{"compound": "amorphous Ga₂O₃", "system": "Ga atom (bonded to 4 O at 1.82 to 1.83 Å), sample 3, generated by quenching, no defect introduced", "method": "r²SCAN with semicore states", "remark": "such values missed their lab check; a learned potential made the glass", "⁷¹Ga quadrupole coupling C_Q (eQV_zz/h) [MHz]": -8.1}
{"compound": "aqueous cleavage of the Ga-O bond of Ga(OH)2(H2O)-OSn(OH)3 (a cluster model of an oxide of In, Ga, Zn or Sn, such as IGZO or ITO) by H2O2 (keeping its O-O bond)", "system": "microsolvated by 3 extra waters, 1 mol/L etchant, metal binds the entering ligand first", "method": "PBE0-D3(BJ)/SMD//B3LYP-D4", "remark": "this method missed its lab check; the change with temperature is unreliable; the metal has fewer neighbors than in many solids, so may react far more easily than its film; the metal may hold too few waters; ωB97M-V's barriers on metals are below measured ones; forms with a further bridge, which can be much lower, were left out", "decadic logarithm of the Eyring–Polanyi rate per bond in s⁻¹ at 80 °C with etchant at 1 mol dm⁻³": 4.3}